First-principles data

crystal  space group  functional  result
Na₂AgSrF₈  P1̄  HSE06  calculated minimum vertical gap between the valence and conduction bands 1.51 eV
Rb3Gd(PO4)2  P-3m1  r2SCAN  rubidium 4p occupation number per atom 6.0; occupied Rb 4p band center relative to the valence band maximum -9.10 eV; gadolinium 5d occupation number per atom 1.2; occupied Gd 5d band center relative to the valence band maximum -3.71 eV; gadolinium 4f occupation number per atom 7.1; occupied Gd 4f band center relative to the valence band maximum -2.43 eV
C₆H₂Cl₄  P2₁/c  r²SCAN+rVV10  ⟨q_Bader⟩(C) 0.09 e; ⟨q_Bader⟩(H) 0.13 e; ⟨q_Bader⟩(Cl) -0.20 e
Ni6OF11  Amm2  r²SCAN+U  electron band mass 8.30 mₑ
LuAu₄  I4/m  r2SCAN  ΔE_f -0.6 eV atom⁻¹
C₄H₆CdClN₂O₄P  P1̄  r²SCAN+rVV10  stiffness coefficient c44 11.6 GPa; stiffness coefficient c55 8.9 GPa; stiffness coefficient c66 20.1 GPa; stiffness coefficient c14 -4.1 GPa; stiffness coefficient c15 10.4 GPa; stiffness coefficient c16 -10.6 GPa
CsFe₃(SeO₃)₂F₆  P3̄m1  r²SCAN+U  ⟨q_Bader⟩(Cs) 0.92 e; ⟨q_Bader⟩(Fe) 2.09 e; ⟨q_Bader⟩(Se) 2.11 e; ⟨q_Bader⟩(O) -1.14 e; ⟨q_Bader⟩(F) -0.76 e
SrAmHfTiO₆  F4̄3m  r²SCAN+U  titanium 3d occupation number per atom 1.9; occupied Ti 3d band centre relative to E_F -6.21 eV; oxygen 2p occupation number per atom 5.0; occupied O 2p band centre relative to E_F -5.28 eV